[r²SCAN] Mn₅O₈ in C2/m, No. 12, neutral interstitial Mn, simulation box of 26 atoms: computed gap between filled and empty levels = 0.000 eV
[HSE06] 2H-NbLiS₂ in P6₃/mmc, No. 194, neutral Li antisite on the Nb site, simulation box of 32 atoms (remark: doubtful: the moment doesn't fit the electron count, so bands are partly filled on this k-mesh): computed gap between filled and empty levels = 0.000 eV, net spin moment of the cell = 1.009 μB, largest spin moment on one atom = 0.236 μB
[HSE06] MgO in Fm3̄m, No. 225, substitutional Au impurity at the Mg site, dopant: Au, 12.5%: computed gap between filled and empty levels = 1.673 eV, net spin moment of the cell = 1 μB, largest spin moment on one atom = 0.521 μB
[HSE06+D3(BJ)] SnSSe in P6₃mc, No. 186, substitutional As impurity at the Se site, at a (0001) biaxial strain of +0.75% (ordered structure's axes), site fraction 1/8: computed gap between filled and empty levels = 0.000 eV, largest spin moment on one atom = 0.260 μB
[rev-vdW-DF2] PdSeS in P2₁/c, No. 14, neutral Pd antisite on the Se site, simulation box of 24 atoms: computed gap between filled and empty levels = 0.018 eV
[PBE] wurtzite InN in P63mc, Pb substituting for In, 1 in 18: computed gap between filled and empty levels = 0.000 eV
[PBE] GaAlAsSb in R3m, neutral Ga vacancy, 28-atom cell: computed gap between filled and empty levels = 0.000 eV
[HSE06@PBE] rock salt NaF, neutral interstitial H, simulation box of 32 atoms: computed gap between filled and empty levels = 4.211 eV, net spin moment of the cell = 1 μB, largest spin moment on one atom = 0.250 μB
[PBE+D3(BJ)] Ga₄TeSe₂S in P3m1, No. 156, substitutional Br impurity at the Te site, 1 out of 4: computed gap between filled and empty levels = 0.000 eV
[HSE03] In₄PAsSb₂ in P3m1, No. 156, ε_biaxial = -0.75%, strain plane (0001) in the ordered-cell basis: computed gap between filled and empty levels = 0.000 eV
[PBE] HfSeTe, sheet, under +2.4% of biaxial strain in its plane: computed gap between filled and empty levels = 0.000 eV
[PBEsol+D3(BJ)] Ga₂InBP₄ in Pmm2, No. 25, substitutional Zn impurity at the Ga site (site 2 of 2), dopant: Zn, 25%: computed gap between filled and empty levels = 0.000 eV